monoclinic TiSTe (space group No. 10), nanosheet, 1-layer-thick film
functional: rMS-RPBEl
electronic DOS in a window of about ±0.2 eV centered on the Fermi energy: 0.247 states/eV per atom

tetragonal BaRh₂B₂ (101) (space group No. 139), 3.7 Å thick film
functional: HSE06
remark: doubtful
electronic DOS in a window of about ±0.2 eV centered on the Fermi energy: 0.503 states/eV per atom

Hf3Ir3GaGe2 (space group P-62m)
functional: PBEsol
electronic DOS in a window of about ±0.2 eV centered on the Fermi energy: 0.386 states/eV per atom
Hill-averaged shear modulus GH: 100.3 GPa
modulus of elasticity (Hill average): 260.3 GPa
stiffness matrix element C11: 370.6 GPa
stiffness matrix element C12: 150.9 GPa
stiffness matrix element C13: 145.5 GPa

tetragonal ScZr₂Ni₂ (space group No. 127)
functional: r2SCAN+rVV10
electronic DOS in a window of about ±0.2 eV centered on the Fermi energy: 0.919 states/eV per atom

tetragonal TiAlN (100) (space group No. 119), 6.2 Å thick film
functional: rMS-RPBEl
electronic DOS in a window of about ±0.2 eV centered on the Fermi energy: 0.437 states/eV per atom

Ag8Zn2Ga, (001) film, about 12 Å thick (on the ordered crystal's own axes), with Au for the outermost Ag
functional: r2SCAN
electronic DOS in a window of about ±0.2 eV centered on the Fermi energy: 0.333 states/eV per atom

Hf2ZnC (space group Cmcm), (001) surface, 8.9 Å film
functional: r2SCAN
electronic DOS in a window of about ±0.2 eV centered on the Fermi energy: 0.457 states/eV per atom

IrPt₂, (10-10) slab, roughly 12 Å in thickness, a {211} face of the cubic parent, outermost platinum substituted with silver
functional: LDA
electronic DOS in a window of about ±0.2 eV centered on the Fermi energy: 1.248 states/eV per atom

monoclinic Mg₂Pd₂In₃ (100) (space group No. 12), 13.7 Å thick film
functional: MS1
remark: doubtful
electronic DOS in a window of about ±0.2 eV centered on the Fermi energy: 0.464 states/eV per atom

TiAu4 (space group I4/m), (101) surface, 13.5 Å film
functional: PBEsol
electronic DOS in a window of about ±0.2 eV centered on the Fermi energy: 0.536 states/eV per atom

trigonal PdCo₂NiGe₂ (11-20) (space group No. 156), 8.0 Å thick film
functional: HISS
electronic DOS in a window of about ±0.2 eV centered on the Fermi energy: 0.222 states/eV per atom
electron spin polarization in an energy window around EF: 11.35 %
maximum site-projected spin moment: 1.942 Bohr magnetons

ZrTaC, (110) slab, thickness: approx. 9 Å, indexing: ordered cell, substitution: Si for outermost C
functional: r2SCAN
electronic DOS in a window of about ±0.2 eV centered on the Fermi energy: 0.721 states/eV per atom

SrAgZn2In (space group Imm2), (100) surface, 8.6 Å film
functional: BEEF-vdW
electronic DOS in a window of about ±0.2 eV centered on the Fermi energy: 0.587 states/eV per atom

hexagonal Y₃NiZn₂Al₃ (10-10) (space group No. 189), 12.0 Å thick film
functional: BLYP
remark: doubtful: the k-mesh, or the interpolation on it, may be too coarse
electronic DOS in a window of about ±0.2 eV centered on the Fermi energy: 0.754 states/eV per atom

Sr₂Zn₆Ga₃, (10-10) slab, slab thickness of about 13 Å, surface indexed in the ordered cell
functional: HSE06
electronic DOS in a window of about ±0.2 eV centered on the Fermi energy: 0.359 states/eV per atom

orthorhombic NbRhAs₂ (100) (space group No. 62), 8.5 Å thick film
functional: r2SCAN
electronic DOS in a window of about ±0.2 eV centered on the Fermi energy: 0.611 states/eV per atom

hexagonal Ti₅In (10-10) (space group No. 189), 4.4 Å thick film
functional: r2SCAN+SOC
electronic DOS in a window of about ±0.2 eV centered on the Fermi energy: 2.370 states/eV per atom

rhombohedral BaPdAgZn (11-20) (space group No. 160), 4.5 Å thick film
functional: PBEsol
electronic DOS in a window of about ±0.2 eV centered on the Fermi energy: 0.469 states/eV per atom

tetragonal NiAu₂ (110) (space group No. 139), 8.0 Å thick film
functional: PBEsol
remark: doubtful
electronic DOS in a window of about ±0.2 eV centered on the Fermi energy: 1.299 states/eV per atom

Hf4InC2Sb (space group P-6m2), (11-20) surface, 5.0 Å film
functional: PBEsol
electronic DOS in a window of about ±0.2 eV centered on the Fermi energy: 0.604 states/eV per atom

hexagonal HfAu₂Al (10-10) (space group No. 194), 3.8 Å thick film
functional: WC
electronic DOS in a window of about ±0.2 eV centered on the Fermi energy: 1.120 states/eV per atom

tetragonal Hf₂Zr₂TiN₅ (110) (space group No. 107), 4.5 Å thick film
functional: PBEsol
electronic DOS in a window of about ±0.2 eV centered on the Fermi energy: 0.488 states/eV per atom

orthorhombic NiS₂ (space group No. 58)
functional: LDA
electronic DOS in a window of about ±0.2 eV centered on the Fermi energy: 0.743 states/eV per atom

LaCuIn₂, (001) slab, thickness: approx. 11 Å, indexing: ordered cell, substitution: Cd for outermost In
functional: LDA
electronic DOS in a window of about ±0.2 eV centered on the Fermi energy: 0.674 states/eV per atom

ScHfIrCu (space group F-43m), (110) surface, 6.8 Å film
functional: vdW-DF-cx
electronic DOS in a window of about ±0.2 eV centered on the Fermi energy: 0.629 states/eV per atom

BaCuZn2 (space group R-3m), (11-20) surface, 6.4 Å film
functional: WC
electronic DOS in a window of about ±0.2 eV centered on the Fermi energy: 0.709 states/eV per atom

tetragonal Ti₄TaRu₅ (110) (space group No. 123), 4.3 Å thick film
functional: PBEsol
remark: doubtful
electronic DOS in a window of about ±0.2 eV centered on the Fermi energy: 0.650 states/eV per atom

tetragonal Sc₄TiIr₅ (110) (space group No. 123), 6.5 Å thick film
functional: LDA
electronic DOS in a window of about ±0.2 eV centered on the Fermi energy: 0.683 states/eV per atom

Hf5CN4 (space group I4/mmm), (110) surface, 9.0 Å film
functional: PBEsol
electronic DOS in a window of about ±0.2 eV centered on the Fermi energy: 0.289 states/eV per atom

cubic Rh₃Sn (111) (space group No. 221), 11.3 Å thick film
functional: SCAN+rVV10
electronic DOS in a window of about ±0.2 eV centered on the Fermi energy: 0.911 states/eV per atom

tetragonal Ti₅AuIn₄ (101) (space group No. 123), 11.7 Å thick film
functional: HSE06
electronic DOS in a window of about ±0.2 eV centered on the Fermi energy: 0.634 states/eV per atom

Mg2La3In4 (space group C2/m), (010) surface, 5.0 Å film
functional: SG4
electronic DOS in a window of about ±0.2 eV centered on the Fermi energy: 1.053 states/eV per atom